Calculated properties

r2SCAN meta-GGA run on AlCu3S4 in I-42m finished: energy of formation = -0.64 eV/atom
DFT-LDA run on Mg3SeTe2 in I-4m2 finished: energy of formation = -0.96 eV/atom
r2SCAN+D3(BJ) run on HfTe2 in P63mc finished: energy of formation = -0.98 eV/atom
BEEF-vdW run on Ti2Rh in I4/mmm finished: energy of formation = -0.62 eV/atom
RPA@PBEsol run on NiCr3Ta2 in R-3m (remark: doubtful: it includes the strain energy of another functional's geometry) finished: energy of formation = -0.09 eV/atom
HSE06 hybrid DFT run on SnAuSb in C2 (remark: doubtful: it includes the strain energy of another functional's geometry) finished: energy of formation = -0.09 eV/atom
r2SCAN+D3(BJ) run on Ta2WS4Te2 in P3m1 (remark: doubtful: it includes the strain energy of another functional's geometry) finished: energy of formation = -0.87 eV/atom
MACE-MPA-0 (machine-learned potential) run on Hf2WCr2Mo in C2/m finished: energy of formation = -0.13 eV/atom
SevenNet-0+D3(BJ) (machine-learned potential) run on ReRb2F6 in P-3m1 finished: energy of formation = -2.49 eV/atom
HSE06 hybrid DFT run on CsVAs2S7 in C2 (remark: doubtful: it includes the strain energy of another functional's geometry) finished: energy of formation = -0.57 eV/atom
HSE06 hybrid DFT run on AuAlO2 in Pna21 finished: energy of formation = -1.79 eV/atom
TM run on YScIn2N4 in R3m (remark: doubtful: it includes the strain energy of another functional's geometry) finished: energy of formation = -0.90 eV/atom
DFT-LDA run on HfSeH2 in R3m finished: energy of formation = -0.94 eV/atom
SevenNet-l3i5 (machine-learned potential) run on Ge5SSe3Te in R3m (remark: doubtful: it relaxed to a cell whose proportions differ from the given one's by over 8%) finished: energy of formation = -0.19 eV/atom
SevenNet-l3i5+D3(BJ) (machine-learned potential) run on GaIn6Sb7 in R3 finished: energy of formation = -0.04 eV/atom
DFT-LDA run on Ta2WNbTe8 in Pmm2 (remark: doubtful: it includes the strain energy of another functional's geometry) finished: energy of formation = -0.22 eV/atom
HSE06 hybrid DFT run on Ba3EuTi4O10 in I4/mmm finished: energy of formation = -2.95 eV/atom
HSE06 hybrid DFT run on ZrMgK2Se3S in P1 finished: energy of formation = -1.51 eV/atom
HSE06 hybrid DFT run on Au2O in Imma (remark: doubtful: it includes the strain energy of another functional's geometry) finished: energy of formation = 0.32 eV/atom
r2SCAN+rVV10 run on PbSi6C3 in R3m finished: energy of formation = 0.19 eV/atom
r2SCAN meta-GGA run on FeMo4Hf5 in P4/mmm finished: energy of formation = 0.02 eV/atom
HSE06 hybrid DFT run on VKN2 in Fd-3m (remark: doubtful: two programs disagree under PBEsol) finished: energy of formation = -0.82 eV/atom
WC run on AgPd5P in P4/mmm (remark: doubtful: it includes the strain energy of another functional's geometry) finished: energy of formation = -0.31 eV/atom
r2SCAN meta-GGA run on GaGeTe3 in P21/m (remark: doubtful: it includes the strain energy of another functional's geometry) finished: energy of formation = -0.13 eV/atom